Calculations on SrSn2As2 (R-3m) with r²SCAN+rVV10 yield a net magnetization of 0.00 μB/atom.
With r²SCAN+rVV10, we obtain for zinc indium sulfide (I-4) a mass density of 4.24 g/cm^3, an energy above the convex hull of competing phases of 30 meV per atom and a cohesive energy per atom of 3.56 eV atom⁻¹. In the lab, ZnIn2S4 (layered hexagonal) shows a density of 4.38 g/cm³.
With r2SCAN, we obtain for NiCuSb2 (Pnnm) an E_f of -0.10 eV atom⁻¹.
Calculations on YNi4Sn2 (P42/mnm) with r2SCAN (remark: the magnetic order is undecided) yield a net magnetization of 0.13 μB/atom.
With r2SCAN, we obtain for AcNi4B (P6/mmm) an E_f of -0.29 eV atom⁻¹.
Calculations on CdTe (dopant: Li, doping density: 10^20.6/cm³, growth: 1000 °C at anion share 1) with r²SCAN yield a log10 of the hole concentration in cm⁻³ of 20.26, an acceptor level above the valence band maximum of 0.0498 eV, a log10 of the compensating charge density in cm⁻³ of 19.67, a solid solubility as log10(atoms/cm³) of 21.40 and a supersaturation Δμ of -0.143 eV.
With r2SCAN, we obtain for K2Pd6Sb (C2/m) a mass density of 7.72 g/cm^3, an energy above the convex hull of competing phases of 101 meV per atom, a cohesive energy per atom of 3.35 eV atom⁻¹ and a total DOS at the Fermi energy of 0.34 per eV per atom.
Calculations on SrCa2Bi2 (P-3m1) with r2SCAN yield an E_f of -1.10 eV atom⁻¹.